First-principles data

Q: What does LDA give for ZnCd3SSe2Te in Cm (remark: doubtful: it includes the strain energy of another functional's geometry)?
A: The mixing enthalpy with respect to Cm Zn4SSe2Te and Cm Cd4SSe2Te is 13.23 meV/atom.

Task: estimate the HSE06 result for Zn2Cd2SSe2Te in Cm.
Answer: mixing enthalpy with respect to Cm Zn4SSe2Te and Cm Cd4SSe2Te 15.55 meV/atom